DFT results

crystal & symmetry & method & magnetization M [μ_B/atom] \\
\hline
Mg7MnAs4 & P-42m & r2SCAN+rVV10 & 0.27 \\